Calculated properties

When Be₂TeS in I-42d is calculated with DFT-r2SCAN, the maximum n³r/ε with ε along the applied field is 0.79 pm/V.